Calculated properties

Q: What does r2SCAN+rVV10 give for layered hexagonal (held flat) Al0.67Sc0.33N with Lu on 4.17% of the cation sites (stress-free, one quasi-random Al30Sc16Lu2N48 cell) (remark: the same calculation in HSE06 missed its lab check)?
A: The calculated band gap (counting any defect levels) is 1.70 eV.

Task: estimate the r²SCAN result for an In atom (bonded to 5 O; 3.90 Å from the defect) at an O vacancy holding one H (charge +1; as H on metal; the missing O was bonded to 1 In, 1 Ga and 2 Zn; nearest metals Ga at 1.7 Å, Zn at 2.1 Å, In at 2.5 Å, Zn at 2.8 Å and Zn at 3.5 Å) in amorphous In-Ga-Zn-O (In:Ga:Zn = 4:2:3) (remark: not checked against measurements; a learned potential made the glass; without the cell's charged background, about 0.2 eV higher per unit of positive charge; with the core hole its sign may differ).
Answer: initial-state In 1s binding-energy shift (relative to its element's mean in the defect-free film) 0.28 eV and initial-state In 1s binding-energy shift (relative to the same atom without the defect) 0.10 eV

Q: What does HSE06 ΔSCF give for an O atom (bonded to 2 Si at 1.61 to 1.64 Å with an angle of 165°; 1.6 Å from the defect's centre; 0.3 Å into the amorphous SiO2 from the interface) at a Si dangling bond (backed by two Si and one O) (charge 0; spin moment 1 μB; 0.8 Å into the Si from the interface) in a stack of SiO2 on Si(001) under 1.5% biaxial tension (remark: atoms' shifts narrowly missed their lab check; one small model of the interface; the mean of any spin-split line)?
A: The core-level O 1s binding-energy shift (relative to the same atom without the defect) is -0.05 eV.

Q: What does ωB97X-D3(BJ) give for gaseous Ga(OMe)3 (name: trimethoxogallium)?
A: The zero-point energy is 3.421 eV.